crystal; functional; remark; log10 of the site-normalized backward rate constant in s⁻¹ at unit coverages, 300 °C
the reaction Ru(C2H5)Cp(CO)2* + O* → Ru(cyclo[CCHCHCHCH])(C2H5)(CO)2* + OH* on Ru(10-15); harmonic transition-state theory on rev-vdW-DF2; "this method missed its lab check on barriers; an adsorbate's ring lies on the surface, and has nearly left its metal"; -10.2